Computed values

formula & symmetry & system & theory & remark & substitutional energy [eV] \\
\hline
ZrCoSi & P21/m & As substituting for Si (next to 3 Co and 6 Zr), 1 in 12 & r2SCAN+rVV10 & doubtful: it includes the strain energy of another functional's geometry & -0.49 \\